Computed values

Compound & System & Method & Surface energy per unit area [J/m2] \\
\hline
NP-LaPdSn & (001) face, film 11.9 angstroms in thickness & PET-OMAD-S (machine-learned potential) & 1.14 \\